Calculated properties

LAK on r²SCAN geometries gives rutile GeO2 (P42/mnm) with Zr on 2.08% of the Ge sites (7.5×10²⁰ cm⁻³) (periodic array of neutral dopants, at the undoped r2SCAN lattice, no spin-orbit coupling) (remark: not checked against measurements) a band center of the lowest Zr d-derived CB state above the valence-band maximum of 4.52 eV, an E_min(Zr d, CB) − E_VBM of 4.45 eV, a lowest Zr d conduction-band resonance, upper edge above the VBM of 4.58 eV, a lowest CB Zr d level occupation of 0.0 % and a Zr character of the lowest Zr d-derived conduction-band level of 60 %.

HSE06 on r²SCAN geometries gives zirconium-doped rutile GeO2 (P42/mnm), 4.17% Ge-site substitution, 1.5×10²¹ cm⁻³ (periodic neutral impurities, r2SCAN lattice of the undoped host, spin-orbit coupling neglected) (remark: not checked against measurements) a band center of the lowest Zr d-derived CB state above the valence-band maximum of 5.67 eV, an E_min(Zr d, CB) − E_VBM of 5.61 eV, a lowest Zr d conduction-band resonance, upper edge above the VBM of 5.70 eV, a lowest CB Zr d level occupation of 0.0 % and a Zr character of the lowest Zr d-derived conduction-band level of 65 %.